Calculated properties

B3LYP-D4/C-PCM gives the first transition state in the aqueous oxidation of the Si-Si bond of Si(SiH3)(OH)2-SiH3 (a cluster model of silicon) by H2O2 with F⁻ (3 further explicit waters, etchant at 1 mol/L, its parts already together, multistep oxidation; at this point: Si-O forms and H transfer) a Si-Si distance (bond to the leaving group) of 2.366 Å, a magnitude of the imaginary frequency of 105 cm-1, a Si-O distance (forming bond) of 2.058 Å and an angle between the forming bond and the bond to the leaving group of 85 degrees.
DD-PBE0 predicts that amorphous In-Ga-O (In:Ga = 3:1) containing one interstitial N2 molecule (adjacent to a void, where the charge 0 state is an N2 molecule with one N bound to In (2.41 Å) and one bound to no metal, Fermi energy at the conduction band edge, relative to gaseous N2) (remark: a learned potential made the glass; not checked against measurements; without dispersion; one site in one model) has a formation energy (charge 0) of 1.84 eV.
HSE06 ΔSCF on r2SCAN+rVV10 geometries gives a Hf atom (in Cl2Hf; bonded to 2 Cl, and to 3 O of the surface) of the adsorbed product of the step HfCl3* → HfCl2* + Cl* (earlier: HfCl4 dissociates at its bond to Cl) on pristine (-111) facet of m-HfO2 (surface coverage 0.76 nm⁻²) (remark: its lab check passed, but had no case like this; its calibration, in a metal, may not carry over; the product may have lower forms; less sure for a transition metal in a compound) a core-level Hf 4f7/2 binding energy (from the vacuum level of the adsorbate-free surface, calibrated to one measured line) of 21.67 eV.
PBEsol ΔSCF on r2SCAN+rVV10 geometries predicts that a surface Ru atom (bonded to 2 H and 9 Ru, and to Cl of the adsorbate; level with the adsorbate-free surface's top heavy atom) beside reacted ClF3 (split into ClF2 (on Ru) and F (on Ru)) on H/Ru(0001) (1 ML, fcc hollow) (surface coverage 0.99 nm⁻²) (remark: its lab check passed, but had no case like this; other products may be lower) has a core-level Ru 3d5/2 binding energy (from the Fermi level, calibrated to one measured line) of 279.83 eV and a core-level Ru 3d5/2 binding-energy shift (relative to the substrate's own line) of -0.16 eV.